First-principles data

We ran r2SCAN on an In atom (bonded to 6 O; 2.30 Å from the defect) at an O vacancy holding one H (charge +1; as H on metal; the missing O was bonded to 3 In and 1 Zn; nearest metals In at 2.0 Å, In at 2.3 Å, In at 2.5 Å, Zn at 2.6 Å and Zn at 2.6 Å) in amorphous In-Zn oxide (In:Zn = 1:1) (remark: not checked against measurements; a learned potential made the glass; without the cell's charged background, about 0.2 eV higher per unit of positive charge; with the core hole its sign may differ) and found that its initial-state In 1s binding-energy shift (relative to its element's mean in the defect-free film) is -0.13 eV and its initial-state In 1s binding-energy shift (relative to the same atom without the defect) is -0.27 eV.